When Sr2TiHfO6 in P4mm is calculated with DFT-LDA, the arithmetic mean of the Voigt and Reuss shear moduli is 97.23 GPa, the polycrystalline Young's modulus (Hill) is 245.7 GPa, the C11 is 330.8 GPa, the C12 is 133.2 GPa and the C13 is 97.74 GPa.